Calculated properties

Task: estimate the PET-OMAD-S (machine-learned potential) result for Ti2S3 [R-3, no. 148] (-1.5% uniaxial deformation along [11-20]).
Answer: average volume per atom 16.8 A^3/atom

Task: estimate the SCAN+rVV10 result for BiGaSO6 [P312, no. 149].
Answer: hole effective mass (harmonic mean over directions) 0.600 m_e

Task: estimate the HSE result for Cu2ZnSi2 [C2/m, no. 12] (biaxially strained by -1% in the (001) plane).
Answer: average volume per atom 14.7 A^3/atom

Q: What does r²SCAN give for Al2NiAg3 [C2/m, no. 12]?
A: The density of electronic states g(E) within roughly 0.2 eV on either side of the Fermi level is 0.327 states/eV per atom.

Task: estimate the DSH result for Ti2SiGeO8 [I-4m2, no. 119] (in the Hf2SiGeO8 lattice).
Answer: theoretical bandgap energy 4.70 eV

Q: What does r²SCAN give for VCo2Si3 [R3m, no. 160]?
A: The lattice constant a is 3.743 Å, the lattice constant c is 19.07 Å, the ρ_calc is 5.449 g/cm^3, the avg. NN distance r_NN is 2.307 Å, the shortest center-to-vertex distance in the Si coordination polyhedron is 2.307 Å and the maximum distance from Si to its first-shell neighbors is 2.735 Å.

Task: estimate the r²SCAN result for SmNiRuGe2 [I-4m2, no. 119] (at a pressure of 4.5 GPa) (remark: doubtful: the cells may be in different spin or electronic states, so their differences needn't come from the stated change).
Answer: density of electronic states g(E) within roughly 0.2 eV on either side of the Fermi level 1.423 states/eV per atom, spin polarization ratio near the Fermi energy 72.28 % and maximum atom-resolved spin moment 5.554 μB

Q: What does r²SCAN+D3(BJ) give for H4GeNI3 [R3, no. 146] (remark: doubtful: it relaxed to a cell whose proportions differ from the given one's by over 8%)?
A: The enthalpy of formation is -0.54 eV per atom.

Task: estimate the HSE result for LaY2Al3O9 [Cm].
Answer: theoretical minimum direct band gap 3.789 eV

Task: estimate the r²SCAN result for WSbS5 [C2/c, no. 15].
Answer: density of electronic states g(E) within roughly 0.4 eV on either side of the Fermi level 0.364 states/eV per atom

Q: What does N12 give for CaSbSe3 [R-3, no. 148]?
A: The average electron effective mass is 0.68 m_e.

Task: estimate the r²SCAN result for ordered Sn0.5Ge0.5Se [Fd-3m, no. 227].
Answer: theoretical bandgap energy 0.00 eV